DFT results

Within SevenNet-0+D3(BJ) (machine-learned potential), SnSrTi2O6 in P4/mmm is found to have a volume of 12.1 Å³/atom.